{"compound": "Sr3PBr3", "space_group": "Pm-3m", "method": "PBEsol+D3(BJ)-ATM", "bulk modulus [GPa]": 38}
{"compound": "Sn2Ge3SeTe4", "space_group": "R3m", "method": "rVV10", "bulk modulus [GPa]": 34}
{"compound": "MnIr2", "space_group": "Cmmm", "method": "MACE-MPA-0 (machine-learned potential)", "bulk modulus [GPa]": 243}
{"compound": "K2NaAs", "space_group": "F-43m, cubic", "method": "PBEsol", "bulk modulus [GPa]": 19}